PdTeSe4 (P2/m, No. 10) by PET-OMAD-S (machine-learned potential) (remark: doubtful: the cell and its end members may not have kept one structure) → enthalpy of mixing ΔH_mix from the P2/m end members PdTe5 and PdSe5 -14.87 meV atom⁻¹